Crystal	Space group	Functional	Formation energy per atom [eV/atom]
orthorhombic Al5PBi2Sb2	#44	r2SCAN	-0.20
Zn6TiO8	Fm-3m	PBEsol	-1.69
Au3Sb	I4/mmm	r²SCAN+rVV10	0.12
rhombohedral B4AlN2As3	#160	r2SCAN	-0.26
tetragonal Mg3Hg3Zn2O8	#99	PBEsol	-1.35
hexagonal RbY2CsS4	#187	HSE06	-2.07
rhombohedral Ba4As2HBr	#166	PBEsol	-1.25
monoclinic Cu3SbTe4	#12	PBEsol	0.03